Calculated properties

r2SCAN+rVV10 gives interstitial K in cristobalite-like GeSe2 (#122) a r_min(K–Se), charge state q = +1 of 2.87 Å.